First-principles data

* IrCu (P4/nmm, No. 129): DFT-PBEsol Debye temperature derived from elastic moduli 375.6 K